Q: What does DD-PBE0 on HSE06 geometries give for Ca on Hf's site next to S on O's site in monoclinic HfO2 in P21/c (charge -1, spin 1/2, on the O site with 3 Hf at a mean 2.08 Å, about C1 symmetry, nucleus: Hf with 6 O at 2.03 to 2.20 Å and 1 S at 2.47 Å, 2.47 Å from the atom with the most spin) (remark: this charge is never the stable one)?
A: The atomic spin population (Voronoi partitioning) is 0.000 electrons.

Q: What does r2SCAN on HSE06 geometries give for a gallium atom occupying a silicon lattice site in zinc-blende silicon carbide (3C polytype, charge 0, spin 1/2, about C3v symmetry, nucleus: C with 3 Si at 1.85 to 1.87 Å and 1 Ga at 1.98 Å, 3.29 Å from the atom with the most spin, mean of 3 alike)?
A: The atomic spin population (Voronoi partitioning) is 0.044 electrons.